{"formula": "amorphous InGaZnO4 of low density (4.75 g/cm³)", "case": "mean spectrum of 8 random O atoms, defect-free, quenched sample 1, 1 eV broadening, energy scale calibrated to ZnO's measured peak", "xc": "r2SCAN with a full core hole", "remark": "not checked against measurements; a learned potential made the glass", "O K-edge peak absorption cross section (single peak) [Mb]": 0.90}